DFT results

1. low-density a-InGaZnO4 model with ρ = 4.75 g·cm⁻³, O atom (bonded to 2 In, 1 Ga and 1 Zn; 3.06 Å from the defect) at interstitial H (charge -1; as a hydroxyl; nearest metals Ga at 2.4 Å, In at 2.5 Å, In at 2.6 Å, In at 2.8 Å and Ga at 3.0 Å): LAK on r²SCAN geometries (remark: such values missed their lab check; a learned potential made the glass; it may ionize in a larger cell; metals trap two of the electrons, and in HSE06 such forms are almost never as stable as charge +1) electric quadrupole coupling constant C_Q of the O-17 nucleus 1.74 MHz